[DD-r2SCAN] bixbyite In2O3 (Ia-3), Br on O's site, net spin 0 μB at charge +3 and 1 μB at charge +2 (remark: from an extrapolated curve; such barriers missed their lab check, and real ones can be far lower): E_b,n (classical, CC diagram, q = +3 before capture) = 0.11 eV, E_b (Marcus), electron capture, q = +3 = 0.08 eV
[r2SCAN] hafnon (HfSiO4), point defect Mn_Hf, net spin 4 μB at charge +1 and 3 μB at charge 0 (remark: the spin is unsure; from an extrapolated curve; such barriers missed their lab check, and real ones can be far lower): E_b,p (classical, CC diagram, q = 0 before capture) = 0.12 eV, activation barrier for capture of a hole at charge 0, Marcus model = 0.13 eV
[HSE06] ZB InP, point defect As_In, net spin 1 μB at charge +1 and 0 μB at charge 0 (remark: such barriers missed their lab check, and real ones can be far lower): E_b,n (classical, CC diagram, q = +1 before capture) = 0.08 eV, E_b (Marcus), electron capture, q = +1 = 0.09 eV, E_b,p (classical, CC diagram, q = 0 before capture) = 0.91 eV, activation barrier for capture of a hole at charge 0, Marcus model = 0.68 eV
[DD-r2SCAN] HfZrO4 (#7), point defect O_i, net spin 1 μB at charge -1 and 0 μB at charge -2 (remark: one charge is never the lowest (negative U); the host also self-traps holes; from an extrapolated curve; such barriers missed their lab check, and real ones can be far lower): E_b,p (classical, CC diagram, q = -2 before capture) = 0.09 eV
[r2SCAN] wurtzite GaN (#186), point defect Ta_i, net spin 0 μB at charge +3 and 1 μB at charge +2 (remark: the same atoms are lower as another defect; from an extrapolated curve; such barriers missed their lab check, and real ones can be far lower): E_b,n (classical, CC diagram, q = +3 before capture) = 0.00 eV, E_b (Marcus), electron capture, q = +3 = 0.00 eV, activation barrier for capture of a hole at charge +2, Marcus model = 0.54 eV
[HSE06] monoclinic HfO2 (#14), N_O–N_O pair, on the O site with 3 Hf neighbours at a mean 2.08 Å and the O site with 3 Hf neighbours at a mean 2.08 Å, net spin 2 μB at charge +2 and 1 μB at charge +1 (remark: the spin is unsure; the host also self-traps holes; such barriers missed their lab check, and real ones can be far lower): E_b,p (classical, CC diagram, q = +1 before capture) = 0.32 eV, activation barrier for capture of a hole at charge +1, Marcus model = 0.32 eV
[HISS] zinc-blende GaAs (F-43m), Cu on Ga's site next to interstitial H, net spin 1 μB at charge 0 and 0 μB at charge -1 (remark: from an extrapolated curve; such barriers missed their lab check, and real ones can be far lower): E_b,p (classical, CC diagram, q = -1 before capture) = 0.04 eV, activation barrier for capture of a hole at charge -1, Marcus model = 0.03 eV
[r2SCAN] monoclinic ZrO2, point defect Se_O, on the O site with 3 Zr neighbours at a mean 2.09 Å, net spin 0 μB at charge 0 and 1 μB at charge -1 (remark: one charge would lose its carrier to a band; from an extrapolated curve; such barriers missed their lab check, and real ones can be far lower): E_b,n (classical, CC diagram, q = 0 before capture) = 0.14 eV, E_b (Marcus), electron capture, q = 0 = 0.15 eV
[r2SCAN] α-quartz SiO2, Li_i–C_O pair, net spin 1 μB at charge +2 and 2 μB at charge +1, in a metastable form at charge +1 (remark: one charge is never the lowest (negative U); the pair isn't bound at some charges; one vibration describes it poorly; such barriers missed their lab check, and real ones can be far lower): E_b,p (classical, CC diagram, q = +1 before capture) = 0.55 eV
[HSE06] cubic Y2O3 (#206), point defect F_O, net spin 1 μB at charge 0 and 0 μB at charge -1, in a metastable form at charge -1 (remark: a lower electronic state was found; such barriers missed their lab check, and real ones can be far lower): E_b,n (classical, CC diagram, q = 0 before capture) = 0.14 eV, E_b (Marcus), electron capture, q = 0 = 0.14 eV
[r2SCAN] w-AlN, point defect Cr_Al, net spin 4 μB at charge -1 and 5 μB at charge -2 (remark: such barriers missed their lab check, and real ones can be far lower): E_b,n (classical, CC diagram, q = -1 before capture) = 0.02 eV, E_b (Marcus), electron capture, q = -1 = 0.02 eV